Simulation summary

[DFT-r2SCAN] Sc3La3As2S [Cm] (remark: doubtful: the cell and its end members may not have kept one structure): energy of mixing from Sc6As2S and La6As2S in the C2/m structure = 25.50 meV/atom